When P(i) diffusion in dititanium nitride (Ti2N) (P42/mnm) (P sitting on an N site, N displaced, slowest direction, in-plane (001)) is calculated with PBEsol + harmonic transition-state theory on rescaled r2SCAN geometries and vibrations (remark: not checked against measurements; the lowest interstitial has a host atom off its site, which may take a high barrier to reach; in the undisturbed crystal it would dissolve less, bind to vacancies more strongly and perhaps move faster; one saddle of the network is mostly a move of host atoms, with an assumed prefactor; a lower path may have been missed; reaching this path from the most stable site may cost more), the log₁₀ D (D in m²/s) at 100 °C is -44.8, the log₁₀ D (D in m²/s) at 400 °C is -27.8, the log₁₀ D (D in m²/s) at 800 °C is -20.0, the activation energy for diffusion from the Arrhenius slope at 400 °C is 2.82 eV and the log₁₀[D₀/(m² s⁻¹)] at 400 °C is -6.7. We ran r2SCAN+rVV10 + harmonic transition-state theory on rescaled r2SCAN geometries and vibrations on Cl migration by the interstitial mechanism in Ni2Al3 (P-3m1) (in the slowest direction, along [001]) (remark: not checked against measurements; the lowest interstitial has a host atom off its site, which may take a high barrier to reach; in the undisturbed crystal it would dissolve less, bind to vacancies much more strongly and perhaps move faster; the barrier for three-dimensional diffusion is at rougher settings; one hop wasn't confirmed by a DFT saddle, so a barrier may be higher; reaching this path from the most stable site may cost more) and found that its log₁₀ D (D in m²/s) at 100 °C is -50.6, its log₁₀ D (D in m²/s) at 400 °C is -30.7, its log₁₀ D (D in m²/s) at 800 °C is -21.5, its activation energy for diffusion from the Arrhenius slope at 400 °C is 3.31 eV and its log₁₀[D₀/(m² s⁻¹)] at 400 °C is -6.0. We ran r2SCAN+rVV10 + harmonic transition-state theory on rescaled r2SCAN geometries and vibrations on S migration by the interstitial mechanism in WC (P-6m2) (at rest S takes a site of C and pushes that atom out, in the slowest direction, along [001]) (remark: not checked against measurements; the small cell strains the saddle, raising its energy; a lower path may have been missed; most of the impurity would be trapped at vacancies, so a measured diffusivity would be lower) and found that its log₁₀ D (D in m²/s) at 100 °C is -76.0, its log₁₀ D (D in m²/s) at 400 °C is -45.3, its log₁₀ D (D in m²/s) at 800 °C is -31.1, its activation energy for diffusion from the Arrhenius slope at 400 °C is 5.10 eV and its log₁₀[D₀/(m² s⁻¹)] at 400 °C is -7.1. When Cl(i) diffusion in iridium monosilicide (IrSi) (Pnma) (slowest axis ∥ [100]) is calculated with PBEsol + harmonic transition-state theory on rescaled r2SCAN geometries and vibrations (remark: not checked against measurements; the small cell strains the interstitial, raising its energy; the small cell strains the saddle, raising its energy; most of the impurity would be trapped at vacancies, so a measured diffusivity would be lower), the log₁₀ D (D in m²/s) at 100 °C is -24.8, the log₁₀ D (D in m²/s) at 400 °C is -16.8, the log₁₀ D (D in m²/s) at 800 °C is -13.0, the activation energy for diffusion from the Arrhenius slope at 400 °C is 1.34 eV and the log₁₀[D₀/(m² s⁻¹)] at 400 °C is -6.7. We ran r2SCAN + harmonic transition-state theory on N(i) diffusion in tantalum disilicide (TaSi2) (P6222) (slowest axis ∥ [001]) (remark: not checked against measurements; a lower path may have been missed) and found that its log₁₀ D (D in m²/s) at 100 °C is -21.7, its log₁₀ D (D in m²/s) at 400 °C is -14.6, its log₁₀ D (D in m²/s) at 800 °C is -11.4, its activation energy for diffusion from the Arrhenius slope at 400 °C is 1.17 eV and its log₁₀[D₀/(m² s⁻¹)] at 400 °C is -5.9. When an extra C atom in amorphous Ta4N (mean over cells, no tunneling) is calculated with r2SCAN + harmonic transition-state theory (remark: not checked against measurements; a cell of the glass isn't fully settled; the settled glass's own saddles weren't calculated, which makes the barrier unsure; a most stable site has a host atom moved to another place, and a lower one may have been missed; the glass itself settled at a site, which makes this unsure; for H in metallic glasses such barriers are mostly above the measured ones; a learned potential made the glass; may be off by several orders of magnitude), the log10 diffusivity (m²/s, 25 °C) is -48.8, the log10 diffusivity (m²/s, 100 °C) is -40.3 and the log10 diffusivity (m²/s, 400 °C) is -25.2. When C(i) diffusion in rhenium (Re) (P63/mmc) (slowest axis ∥ [001]) is calculated with r2SCAN + harmonic transition-state theory (remark: this method missed its lab check on diffusivities), the log₁₀ D (D in m²/s) at 100 °C is -44.3, the log₁₀ D (D in m²/s) at 400 °C is -27.2, the log₁₀ D (D in m²/s) at 800 °C is -19.2, the activation energy for diffusion from the Arrhenius slope at 400 °C is 2.86 eV and the log₁₀[D₀/(m² s⁻¹)] at 400 °C is -5.8. We ran r2SCAN + harmonic transition-state theory on Cl(i) diffusion in rhodium silicide (RhSi) (Pnma) (Cl on the Si site with that Si atom displaced, slowest direction, along [100]) (remark: not checked against measurements; the small cell strains the saddle, raising its energy; the barrier for three-dimensional diffusion is at rougher settings; one hop wasn't confirmed by a DFT saddle, so a barrier may be higher; most of the impurity would be trapped at vacancies, so a measured diffusivity would be lower) and found that its log₁₀ D (D in m²/s) at 100 °C is -27.2, its log₁₀ D (D in m²/s) at 400 °C is -18.1, its log₁₀ D (D in m²/s) at 800 °C is -13.9, its activation energy for diffusion from the Arrhenius slope at 400 °C is 1.51 eV and its log₁₀[D₀/(m² s⁻¹)] at 400 °C is -6.8. We ran r2SCAN + harmonic transition-state theory on Cl(i) diffusion in Ti2AlN (P63/mmc) (slowest axis ∥ [001]) (remark: not checked against measurements; one saddle of the network is mostly a move of host atoms, with an assumed prefactor; most of the impurity would be trapped at vacancies, so a measured diffusivity would be lower) and found that its log₁₀ D (D in m²/s) at 100 °C is -75.3, its log₁₀ D (D in m²/s) at 400 °C is -44.2, its log₁₀ D (D in m²/s) at 800 °C is -29.8, its activation energy for diffusion from the Arrhenius slope at 400 °C is 5.17 eV and its log₁₀[D₀/(m² s⁻¹)] at 400 °C is -5.5. We ran r2SCAN + harmonic transition-state theory on Br(i) diffusion in platinum (Pt) (Fm-3m) (remark: not checked against measurements; run without spin, though r2SCAN would give the crystal moments; the small cell strains the interstitial, raising its energy; the small cell strains the saddle, raising its energy; most of the impurity would be trapped at vacancies, so a measured diffusivity would be lower) and found that its log₁₀ D (D in m²/s) at 100 °C is -12.9, its log₁₀ D (D in m²/s) at 400 °C is -10.0, its log₁₀ D (D in m²/s) at 800 °C is -8.6, its activation energy for diffusion from the Arrhenius slope at 400 °C is 0.48 eV and its log₁₀[D₀/(m² s⁻¹)] at 400 °C is -6.4. When F(i) diffusion in Nb4N3 (I4/mmm) (F replacing N at rest, the N atom expelled, slowest diffusion direction, almost isotropic) is calculated with r2SCAN + harmonic transition-state theory (remark: not checked against measurements; the lowest interstitial has a host atom off its site, which may take a high barrier to reach; most of the impurity would be trapped at vacancies, so a measured diffusivity would be lower), the log₁₀ D (D in m²/s) at 100 °C is -49.1, the log₁₀ D (D in m²/s) at 400 °C is -30.1, the log₁₀ D (D in m²/s) at 800 °C is -21.3, the activation energy for diffusion from the Arrhenius slope at 400 °C is 3.15 eV and the log₁₀[D₀/(m² s⁻¹)] at 400 °C is -6.5. When an extra O atom in amorphous Ti35Al15N50 (mean over cells, no tunneling) is calculated with RPBE + harmonic transition-state theory on rescaled r2SCAN geometries and vibrations (remark: not checked against measurements; the glass itself settled at a saddle, which makes this unsure; one hop may have a higher saddle; a most stable site has a host atom moved to another place, and a lower one may have been missed; leaves out a cell with no converged saddle; for H in metallic glasses such barriers are mostly above the measured ones; a learned potential made the glass; may be off by several orders of magnitude), the log10 diffusivity (m²/s, 25 °C) is -53.3, the log10 diffusivity (m²/s, 100 °C) is -43.9 and the log10 diffusivity (m²/s, 400 °C) is -27.3. We ran r2SCAN + harmonic transition-state theory on B migration by the interstitial mechanism in TiAlN2 (I41/amd) (on the way B takes a site of N and pushes that atom out, in the slowest direction, along [001]) (remark: not checked against measurements; most of the impurity would be trapped at vacancies, so a measured diffusivity would be lower) and found that its log₁₀ D (D in m²/s) at 100 °C is -18.2, its log₁₀ D (D in m²/s) at 400 °C is -12.7, its log₁₀ D (D in m²/s) at 800 °C is -10.2, its activation energy for diffusion from the Arrhenius slope at 400 °C is 0.92 eV and its log₁₀[D₀/(m² s⁻¹)] at 400 °C is -5.9. We ran r2SCAN+rVV10 + harmonic transition-state theory on rescaled r2SCAN geometries and vibrations on P(i) diffusion in trimolybdenum silicide (Mo3Si) (Pm-3n) (remark: not checked against measurements; most of the impurity would be trapped at vacancies, so a measured diffusivity would be lower) and found that its log₁₀ D (D in m²/s) at 100 °C is -8.8, its log₁₀ D (D in m²/s) at 400 °C is -8.1, its log₁₀ D (D in m²/s) at 800 °C is -7.9, its activation energy for diffusion from the Arrhenius slope at 400 °C is 0.10 eV and its log₁₀[D₀/(m² s⁻¹)] at 400 °C is -7.4. We ran PBEsol + harmonic transition-state theory on rescaled r2SCAN geometries and vibrations on N(i) diffusion in titanium diboride (TiB2) (P6/mmm) (in the (001) plane, where transport is slowest) (remark: not checked against measurements; one hop wasn't confirmed by a DFT saddle, so a barrier may be higher; most of the impurity would be trapped at vacancies, so a measured diffusivity would be lower; reaching this path from the most stable site may cost more) and found that its log₁₀ D (D in m²/s) at 100 °C is -14.1, its log₁₀ D (D in m²/s) at 400 °C is -10.8, its log₁₀ D (D in m²/s) at 800 °C is -9.6, its activation energy for diffusion from the Arrhenius slope at 400 °C is 0.43 eV and its log₁₀[D₀/(m² s⁻¹)] at 400 °C is -7.5. We ran r2SCAN + harmonic transition-state theory on Cl migration by the interstitial mechanism in Mo2C (Pbcn) (in the fastest direction, along [001]) (remark: not checked against measurements; the lowest interstitial has a host atom off its site, which may take a high barrier to reach; in the undisturbed crystal it would dissolve less, bind to vacancies more strongly and perhaps move faster; the small cell strains the saddle, raising its energy; one saddle of the network is mostly a move of host atoms, with an assumed prefactor; most of the impurity would be trapped at vacancies, so a measured diffusivity would be lower; reaching this path from the most stable site may cost more) and found that its log₁₀ D (D in m²/s) at 100 °C is -15.4, its log₁₀ D (D in m²/s) at 400 °C is -11.6, its log₁₀ D (D in m²/s) at 800 °C is -9.9, its activation energy for diffusion from the Arrhenius slope at 400 °C is 0.63 eV and its log₁₀[D₀/(m² s⁻¹)] at 400 °C is -6.9.